InN [F-43m], (110) surface, 10.6 Å film by DFT-PBEsol => calculated smallest direct gap 0.467 eV [experimental value: bulk InN (zincblende, F-43m): band gap 0.61 eV (direct)]
1T-SnS2, nanosheet, 2 layers by PBE+D3(BJ) => calculated smallest direct gap 1.733 eV [experimental value: bulk SnS2 (CdI2 type, P-3m1): smallest direct gap 2.88 eV (single crystal, forbidden direct transitions, optical absorption)]
trigonal GaAlN2(11-20) [P3m1, #156], 4.7 Å film by HSE06@PBE => calculated smallest direct gap 2.831 eV
tetragonal Al3NAs2(100) [I-4m2, #119], 9.4 Å film by revTPSS => calculated smallest direct gap 0.530 eV
rhombohedral InScZnO4(11-20) [R3m, #160], 6.8 Å film by PW91 => calculated smallest direct gap 1.960 eV
SrCeO3 [P3m1], (11-20) surface, 5.8 Å film by hybrid DFT (HSE06) => calculated smallest direct gap 3.626 eV
monoclinic Al3InN4(010) [Cm, #8], 8.0 Å film by DFT-PBEsol => calculated smallest direct gap 1.641 eV
diamond cubic Si [Fd-3m], (110) surface, 7.7 Å film, hydrogen-capped by HSE06@PBE => calculated smallest direct gap 1.858 eV [experimental value: bulk Si (Fd-3m): smallest direct gap 3.4 eV (298 K, at Γ)]
trigonal Cd3S2Se(11-20) [P-3m1, #164], 7.7 Å film by r2SCAN+D4 => calculated smallest direct gap 0.615 eV
monoclinic Sn2GeZnO4 [Pm, #6] by rVV10 => calculated smallest direct gap 1.885 eV
GaAlP2, (11-20) film, about 8 Å thick ({110} on the underlying cubic axes), with As for the outermost P by HSE06@PBE => calculated smallest direct gap 2.224 eV
orthorhombic ZrTi3N4Cl4 [Cmm2, #35], nanosheet, 1 layer by PBE+D3(BJ) => calculated smallest direct gap 0.836 eV
rhombohedral GaBAsSb(11-20) [R3m, #160], 7.6 Å film by HSE06@PBE => calculated smallest direct gap 1.585 eV
beta-Ge3N4(0001), 4.6 Å film by PBE0@PBE => calculated smallest direct gap 2.407 eV
monoclinic As2Se3 [C2/m, #12], nanosheet, 1 layer by PW91 => calculated smallest direct gap 0.917 eV [experimental value: bulk As2Se3 (phase not stated): smallest direct gap 2.0 eV (single crystal, 300 K, optical absorption)]
wurtzite GaN [P63mc], (10-10) surface, 5.5 Å film by HSE06@PBE => calculated smallest direct gap 3.152 eV [experimental value: bulk GaN (P63mc): band gap 3.3 eV (298 K)]